Computed values

## α-quartz O2Si [P3221, no. 154], interstitial Ag (Ag_i), charge 0, spin 1/2, about C2 symmetry, nucleus: Ag with 4 O at 2.36 to 2.58 Å and 1 Si at 2.46 Å, part of the defect and with the most spin
DD-PBE0 on HSE06 geometries results
remark: this charge is never the stable one
Voronoi spin population of the atom: 0.349 electrons

## monoclinic HfO2 [P21/c, no. 14], interstitial B (B_i), charge +2, spin 1/2, about C1 symmetry, nucleus: Hf with 7 O at 2.01 to 2.32 Å, 4.5 Å from the atom with the most spin
HSE results
remark: this charge is never the stable one
Voronoi spin population of the atom: 0.010 electrons
atomic s spin population ρs (PAW sphere): 0.001 electrons
p-projected spin magnetization within the atom's PAW sphere: 0.001 electrons
d contribution to the site's PAW-sphere spin magnetisation: 0.010 electrons

## anatase (O2Ti), substitutional Fe on the Ti site (Fe_Ti), charge -2, spin 2, about D2d symmetry, nucleus: Ti with 6 O at 1.87 to 2.02 Å, 3.02 Å from the atom with the most spin, mean of 4 alike
r2SCAN on HSE06 geometries results
Voronoi spin population of the atom: -0.009 electrons

## HfZrO4 [Pc], C on O's site next to a vacancy of O, polar orthorhombic phase, Hf and Zr in alternate (001) planes, charge +3, spin 1/2, on the O site with 1 Hf and 2 Zr at a mean 2.11 Å and the O site with 2 Hf and 1 Zr at a mean 2.11 Å, about C1 symmetry, nucleus: Hf with 5 O at 2.05 to 2.11 Å and 1 C at 2.19 Å, 2.19 Å from the atom with the most spin
PBEsol on HSE06 geometries results
Voronoi spin population of the atom: 0.044 electrons

## beta-N4Si3 [P63/m, no. 176], substitutional C on the Si site (C_Si), charge +1, spin 1/2, about Cs symmetry, nucleus: Si with 4 N at 1.72 to 1.73 Å, 1.72 Å from the atom with the most spin
HSE results
Voronoi spin population of the atom: 0.011 electrons
atomic s spin population ρs (PAW sphere): -0.003 electrons
p-projected spin magnetization within the atom's PAW sphere: -0.006 electrons
d contribution to the site's PAW-sphere spin magnetisation: 0.010 electrons

## diamond cubic Si [Fd-3m, no. 227], interstitial Fe neighboring substitutional Zn (Fe_i–Zn_Si), charge -1, spin 3/2, about C3v symmetry, nucleus: Si with 4 Si at 2.34 to 2.39 Å and 1 Fe at 2.46 Å, 2.46 Å from the atom with the most spin, mean of 3 alike
PBEsol on HSE06 geometries results
Voronoi spin population of the atom: 0.049 electrons

## zinc-blende SiGe [F-43m], P on Si's site next to a vacancy of Si, an ordered alloy, charge 0, spin 1/2, about C1 symmetry, nucleus: Si with 4 Ge at 2.40 to 2.41 Å, 2.41 Å from the atom with the most spin
PBEsol on HSE06 geometries results
remark: the ground state is unsure
Voronoi spin population of the atom: 0.041 electrons

## 4H-CSi, missing Si atom neighboring a missing C atom (V_Si–V_C), 4H polytype, charge -1, spin 1/2, on the quasi-cubic site of C and the quasi-cubic site of Si, about Cs symmetry, nucleus: C with 4 Si at 1.88 to 1.90 Å, 2.93 Å from the atom with the most spin, mean of 2 alike
r2SCAN on HSE06 geometries results
Voronoi spin population of the atom: 0.038 electrons

## HfSiO4 [I41/amd], vacancy of Hf next to a vacancy of O, charge -3, spin 1/2, about Cs symmetry, nucleus: Si with 3 O at 1.63 Å, with the most spin
PBEsol on HSE06 geometries results
Voronoi spin population of the atom: 0.585 electrons

## GaInO4Zn [P2/m, no. 10], substitutional Mn on the Ga site (Mn_Ga), Ga and Zn ordered in rows, charge 0, spin 2, about Cs symmetry, nucleus: Mn with 5 O at 1.90 to 1.97 Å, part of the defect and with the most spin
r2SCAN on HSE06 geometries results
Voronoi spin population of the atom: 3.713 electrons

## α-Al2O3, substitutional N on the O site neighboring substitutional N on the O site (N_O–N_O), charge +1, spin 1/2, about C1 symmetry, nucleus: Al with 5 O at 1.84 to 1.99 Å and 1 N at 1.93 Å, 1.93 Å from the atom with the most spin
DD-PBE0 on HSE06 geometries results
Voronoi spin population of the atom: 0.001 electrons